When TiCaO3 (Pnma) is measured, the formation enthalpy is -1658.5 kJ/mol (298 K). When orthorhombic TiCaO3 is calculated with r²SCAN, the formation energy is -3.45 eV/atom.
We ran r2SCAN+rVV10 on cubic BeS(110) with a tetragonal MoO2(100) overlayer (remark: this method failed a lab check: work of separation) and found that its work of separation is 1.81 J/m².